Simulation summary

When Y2PSe [R-3m] is calculated with r2SCAN meta-GGA, the shear modulus is 56.8 GPa, the Young's modulus (Y) is 140 GPa, the lateral contraction ratio ν is 0.23, the mass density is 5.09 g/cm3, the bulk modulus of elasticity is 85.5 GPa and the universal anisotropy index A^U is 0.66.

We ran r2SCAN meta-GGA on LuNi4P2 [P42/mnm] and found that its free-carrier plasma energy without interband screening is 2.89 eV, its minimum unscreened ħω_p over polarizations is 2.66 eV, its quasi-static Q_LSPR (−ε_1/ε_2) at 633 nm is 0.27, its solar absorptivity of the opaque material is 42 %, its T_lum (film thickness 10 nm) is 36 % and its average interband contribution to Im(ε) in the 800–2500 nm range is 42.

When Ba2LaMoO6 [C2/m] is calculated with r²SCAN+U shifted to the HSE06 gap, the long-wavelength limit of the optical refractive index n_∞ is 2.19, the high-frequency dielectric constant is 4.78, the optical constant n at 589 nm is 2.27, the long-wavelength birefringence is 0.063, the birefringence (λ = 589 nm) is 0.077 and the direct optical absorption onset E_onset at 1 μm⁻¹ is 3.11 eV.

When SrSc2S4 [Pnma] is calculated with r2SCAN meta-GGA, the VB1–VB2 splitting is 0.08 eV.

We ran r²SCAN+rVV10 on ScGaTe2 [R-3m] and found that its second-order elastic constant C11 is 76.2 GPa, its second-order elastic constant C12 is 17.1 GPa, its second-order elastic constant C13 is 23.4 GPa, its second-order elastic constant C33 is 65.2 GPa, its second-order elastic constant C44 is 43.0 GPa and its second-order elastic constant C14 is 15.8 GPa.

When CsLiMnI4 [P21/m] is calculated with r²SCAN+U+rVV10, the absolute value of the spin moment μ_S at the Mn site (SOC included) is 4.49 μ_B.

When MgSb [Pnma] is calculated with HSE06 hybrid DFT, the theoretical E_g^SOC is 0.00 eV.

We ran r2SCAN meta-GGA on Zr6InBi [Amm2] and found that its density of states at the Fermi energy including spin-orbit interaction is 0.68 per eV per atom.

We ran r2SCAN meta-GGA on MnRuIrGa [F-43m] and found that its second-order elastic constant C11 is 351 GPa, its second-order elastic constant C12 is 173 GPa and its second-order elastic constant C44 is 153 GPa.

When PbMn2SnO6 [R3] is calculated with r²SCAN+U, the theoretical smallest valence-to-conduction band separation at the same k-point is 0.91 eV and the theoretical E_g^SOC is 0.77 eV.

We ran r²SCAN+rVV10 on K2CuCrS4 [Fddd] and found that its partial DOS of Cu 3d states at E_F per eV and Cu atom is 0.22, its partial DOS of Cr 3d states at E_F per eV and Cr atom is 1.61 and its partial DOS of S 3p states at E_F per eV and S atom is 0.40.

When Zr3Ni4Sb2As2 [I-42m] is calculated with r²SCAN shifted to the HSE06 gap, the n_⊥c (λ = 589 nm) is 4.80 and the refractive index n in the crystallographic c direction at λ = 589 nm is 4.63.

We ran r²SCAN+U on Mn3OF5 [P1] and found that its electron effective mass m_n* (density of states) is 4.0 mₑ, its N_C (300 K) is 2e+20 cm⁻³, its CB1–CB2 separation within the CBM spin channel is 0.77 eV, its hole eff. mass is 26 mₑ, its DOS effective mass m*_DOS (holes) is 15 mₑ and its effective density of states in the valence band at room temperature is 1.5e+21 cm⁻³.

We ran r2SCAN meta-GGA on PuCuSbH [P3m1] and found that its nearest-neighbour Cu–H distance is 1.63 angstrom, its nearest-neighbour Pu–H distance is 2.49 angstrom and its nearest-neighbour Cu–Sb distance is 2.55 angstrom.

We ran r²SCAN+rVV10 on CH2ClHgN5 [P21/c] and found that its m*_h,b is 3.9 mₑ, its valence-band hole effective mass at an angle of 4° to c is 6.0 mₑ and its hole effective mass at 4° from the normal to the bc plane is 43 mₑ.

We ran r²SCAN+rVV10 on Sn6As2Te3Se [C2/m] and found that its partial DOS of Se 4p states at E_F per eV and Se atom is 0.22.